Simulation summary

We ran r²SCAN on cubic SnTe and found that its density is 6.33 g/cm³, its energy above competing phases is -31 meV/atom and its cohesive energy is 3.03 eV/atom. When it is measured, the density is 6.45 g/cm³ (298 K) and the cohesive energy is 568 kJ/mol (heats of formation). When GaInO5Sn(011) (Pnma, #62) is calculated with r²SCAN, the surface energy is 0.8 J/m². We ran r2SCAN+rVV10 on CuGeLi2 (F-43m, #216) and found that its formation energy is -0.3 eV per atom. We ran HSEsol on Cd8Mg7Se8Te8Zn (P1, #1) and found that its volume is 30 Å³ per atom. When N6YZr5 (C2/m, #12) is calculated with GGA-PBEsol, the net magnetic moment is 0.0 μB per atom. When the (021) surface of Ge3Si13 (P1) is calculated with r²SCAN (remark: may be polar), the surface energy is 1.6 J/m². When AgSeTe (P2/c, #13) is calculated with r2SCAN+rVV10, the volume is 26 Å³ per atom. When AsCsPd (P21/c, #14) is calculated with r²SCAN, the volume is 31 Å³ per atom.